First-principles data

When a neutral B interstitial in ZrCoCu2 [I4/mmm] (36-atom cell) is calculated with BEEF-vdW, the N(E) within ~0.4 eV of EF is 0.440 states/eV per atom.

We ran r2SCAN+SOC on neutral Ga_Zr (site 3 of 4) in C1 Ga4 N3 Zr8 [P-3m1] (48-atom simulation cell) and found that its N(E) within ~0.4 eV of EF is 0.338 states/eV per atom.

We ran r2SCAN on Au_Nb in MAX-phase Nb2GaC (Au doping level: 25%) and found that its N(E) within ~0.4 eV of EF is 0.426 states/eV per atom.

When Sn_As in As2 Fe1 Rh1 Sr1 [I-4m2] (Sn doping level: 25%) is calculated with r2SCAN+rVV10+SOC, the N(E) within ~0.4 eV of EF is 0.489 states/eV per atom.

When neutral V_Zn (site 3 of 3) in Al1 Rh3 Zn2 [Cmmm] (36-atom simulation cell) is calculated with r2SCAN+SOC, the N(E) within ~0.4 eV of EF is 0.505 states/eV per atom.

When C2 Cr1 N4 Ti5 [P1] is calculated with PBEsol, the N(E) within ~0.4 eV of EF is 0.401 states/eV per atom, the spin polarization near the Fermi level is 3.98 % and the max. atomic spin moment ms is 1.519 Bohr magnetons.

When Mo substituting for Si in FeSi2 [P4/mmm] (1 in 16) is calculated with rMS-RPBEl, the N(E) within ~0.4 eV of EF is 0.407 states/eV per atom.

When neutral v_S (4-fold site) in Pd1 S8 V4 [I-4m2] (26-atom simulation cell) is calculated with HSE06, the N(E) within ~0.4 eV of EF is 0.139 states/eV per atom, the spin polarization near the Fermi level is 76.86 %, the total spin magnetic moment of the cell is 10 Bohr magnetons and the max. atomic spin moment ms is 1.685 Bohr magnetons.

When N_O in Na1 O4 Pt3 [Pm-3n] (1 in every 16 substituted) is calculated with r2SCAN+D3(BJ)-ATM, the N(E) within ~0.4 eV of EF is 0.237 states/eV per atom.

When Bi1 Pd1 Te1 [P2_13] is calculated with PBEsol, the N(E) within ~0.4 eV of EF is 0.443 states/eV per atom.

When neutral V_O (4-fold site) in La1 O6 Sr1 Ti2 [I-42m] (40-atom simulation cell) is calculated with AM05, the N(E) within ~0.4 eV of EF is 0.320 states/eV per atom.

We ran HSE06 on Ag1 In1 Ni4 [F-43m] (remark: not the ground state; doubtful) and found that its N(E) within ~0.4 eV of EF is 0.631 states/eV per atom.

When Ba4Mg4Al3Ga [I4mm] is calculated with MGGAC, the N(E) within ~0.4 eV of EF is 0.655 states/eV per atom.

We ran BEEF-vdW on Br_Te (site 2 of 3) in Hf1 Pd2 Te6 [P-3m1] (1 in every 24 substituted) and found that its N(E) within ~0.4 eV of EF is 0.495 states/eV per atom.

When C8 Ta5 Zr3 [Cm] is calculated with HSE06, the N(E) within ~0.4 eV of EF is 0.224 states/eV per atom.

We ran optB86b-vdW on 1T-TaS2 [P-3m1] and found that its N(E) within ~0.4 eV of EF is 0.466 states/eV per atom.